First-principles data

Crystal  Symmetry  Case  Method  Surface energy per unit area [J m⁻²]
SrSn3O4  P-62c  (11-20) surface plane  r²SCAN  0.47
In31Bi29O  Cm  (11-1) surface plane  r2SCAN+rVV10  0.44